Computed values

formula  symmetry  system  functional  work function [eV]
FeB-type TiSi  Pnma  (001) surface, 5.0 Å film  PBE  4.24